Computed values

1. ordered TaTe$_{0.5}$Se$_{1.5}$ (No. 156): rev-vdW-DF2 enthalpy of formation -0.7 eV atom⁻¹